Simulation summary

r2SCAN gives NaTbSeS in R3m a m_e* (DOS) of 1.4 mₑ, an effective density of states in the conduction band at 300 K of 4e+19 cm^-3, an E_CB2 − E_CB1 of 2.45 eV, an effective mass of holes of 0.86 mₑ, a hole density-of-states effective mass of 1.7 mₑ and a valence band effective density of states N_v at 300 K of 5.7e+19 cm^-3.
r2SCAN+rVV10 predicts that AlGePo in R3̄m has a m_e* (DOS) of 0.064 mₑ, an effective density of states in the conduction band at 300 K of 4.1e+17 cm^-3, an E_CB2 − E_CB1 of 0.93 eV, an effective mass of holes of 0.22 mₑ, a hole density-of-states effective mass of 0.38 mₑ and a valence band effective density of states N_v at 300 K of 5.8e+18 cm^-3.